{"compound": "trigonal In2GaAlAs4", "space_group": "#156", "system": "in the unit cell of In2GaAlP4", "method": "B3PW91", "theoretical band gap Eg [eV]": 1.4}
{"compound": "Al6BAs7", "space_group": "R3m", "system": "+0.75% biaxial strain in the (0001) plane", "method": "r2SCAN", "mh* (harmonic average over directions) [m₀]": 0.219, "E(ε) − E(0) [meV atom⁻¹]": 1.310, "average in-plane normal stress (+ tensile, − compressive) [GPa]": 1.270}
{"compound": "triclinic C10H12P2O4", "space_group": "#2", "system": "P = 1 GPa", "method": "SOGGA11", "mh* (harmonic average over directions) [m₀]": 2.296}
{"compound": "rhombohedral Sc4Co2PdZn", "space_group": "#166", "system": "ferromagnetic order", "method": "PBEsol", "D(E) averaged from about 0.4 eV below to about 0.4 eV above EF [states/eV per atom]": 0.679, "highest spin moment of any atom [μ_B]": 0.011, "spin polarisation near the Fermi level [%]": 0.79}